Calculations on half-Heusler LiMgSb with r2SCAN meta-GGA yield a volume of 24 Å³/atom.
Calculations on La2Ni2O5 [C2/c] with HSE06 hybrid DFT yield a volume of 13 Å³/atom.